formula & case & method & remark & result \\
\hline
zircon (ZrSiO$_4$) & Ag$_{\mathrm{Si}}$ & HSE06 hybrid DFT & a further charge may be stable & lower end of the stable charge-state range -3 e \\
N dangling bond (backed by two Si) with added Cl near the interface of nitrided SiO2 on Si(001) & 2.0 Å deep in a-SiO$_2$, measured from interface 2 & HISS & one site in one model; the site was built around H, so may be tight; a lower structure may be missing; not checked against measurements & chlorine binding energy (positive when bound, relative to the free atom) for a charge-conserving reaction at q = 0 1.38 eV; Cl detachment energy to a free atom (electron chemical potential at the Si valence band top, positive if bound) 1.38 eV; energy required to remove Cl as a free atom with E$_F$ at the center of the Si bandgap 0.73 eV; BE relative to gas-phase atomic Cl (E$_C$ − E$_F$ = 0 in Si, positive = favorable binding) 0.02 eV \\
amorphous Ga$_2$O$_3$ & O atom (bonded to 3 Ga; 2.56 Å from the defect) at an O vacancy holding one H (charge +1; as H on metal; the missing O was bonded to 3 Ga; nearest metals Ga at 1.9 Å, Ga at 2.0 Å, Ga at 2.4 Å, Ga at 2.8 Å and Ga at 3.6 Å) & LAK on r2SCAN geometries & such values missed their lab check; a learned potential made the glass & nuclear quadrupole coupling constant C_Q of ¹⁷O 6.04 MHz \\
Cu substituted on the Co site at the CoSi$_2$ (fluorite) Σ3 (112)[1$\bar{1}$0] symmetric tilt boundary & GB solute coverage = 0.96 atoms nm⁻² & DFT (PBEsol) & not checked against measurements & segregation energy from the same sort of site in bulk CoSi$_2$ (negative if bound) at the most stable site -0.22 eV \\
Mo interstitial in a-MgAl$_2$O$_4$ & +3 charge state, average over supercells & r2SCAN meta-GGA & a learned potential made the glass & Bader atomic charge of Mo at the migration starting point 1.90 e; M$_{tot}$ at the migration IS 3 Bohr magnetons; nearest-neighbour distance of Mo in the initial state of migration 2.04 Å; distortion energy of the amorphous matrix in the initial state of migration 7.61 eV \\
bare m-HfO$_2$($\bar{1}$11) surface & surface Hf atom (bonded to 6 O, and to O of the adsorbate; 1.1 Å below the adsorbate-free surface's top heavy atom) beside reacted SOCl2 (split into ClOS (on Hf and O) and Cl (on Hf)), at a coverage of 0.76/nm² & PBEsol ΔSCF on r2SCAN+rVV10 geometries & its lab check passed, but had no case like this; its calibration, in a metal, may not carry over; other products may be lower; less sure for a transition metal in a compound & binding energy E$_b$ of the hafnium 4f7/2 level with respect to the vacuum level of the surface without adsorbates (calibrated to one measured line) 21.47 eV \\
amorphous SiO$_2$ with a surface OH density of 4.1 nm⁻² & Cl atom (in Cl2Mo; bonded to Mo; Cl-Mo 2.24 Å) of the adsorbed product of the step O-H* + (O)2MoCl3* → (O)3MoCl2* + HCl (earlier: MoCl5 binds at O-H and loses Cl as HCl, then the grafted group loses Cl as HCl to another O-H), at a coverage of 0.69/nm² & PBEsol ΔSCF on r2SCAN+rVV10 geometries & its lab check passed, but had no case like this; one small patch, and a learned potential made the glass; the surface is metastable, as it has a lower form; the product may have lower forms & binding energy E$_b$ of the chlorine 2p3/2 level with respect to the vacuum level of the surface without adsorbates (calibrated to one measured line) 205.37 eV \\
amorphous mixed oxide of indium, gallium and zinc in the atomic proportions 1:2:1 & random atom, pristine & r2SCAN ΔSCF & not checked against measurements; a learned potential made the glass & mean In 3d binding energy of 16 sites minus that of all In atoms in the defect-free film 0.05 eV; ΔBE(In 3d) relative to the In mean in the defect-free film (min of 16 sites) -0.56 eV; In 3d BE shift vs. the defect-free film's In mean (highest of 16 sites) 0.60 eV; In 3d ΔBE spread (1σ over 16 sites) 0.34 eV; ΔE$_B$(In 3d) relative to the In average in the defect-free film (mean of the 8 sites coordinated to 5 O) 0.23 eV; ΔE$_B$(In 3d) relative to the In average in the defect-free film (mean of the 7 sites coordinated to 6 O) -0.13 eV \\